Computed values

| formula | space group | method | rigidity modulus [GPa] | elastic modulus [GPa] | Poisson ratio | mass per unit volume [g/cc] | K [GPa] | elastic anisotropy index Aᵁ |
|---|---|---|---|---|---|---|---|---|
| tetragonal CaCuBN | P4/nmm | r2SCAN meta-GGA | 70.8 | 177 | 0.25 | 4.37 | 120 | 0.30 |